Computed values

Q: What does CHGNet 0.3.0 (machine-learned potential) give for cubic copper aluminum chromium sulfide (CuAlCr$_{4}$S$_{8}$) [F$\bar{4}$3m] (biaxial ε$_{∥}$ = +1.5%, (001) plane)?
A: The volume is 18 Å³ per atom.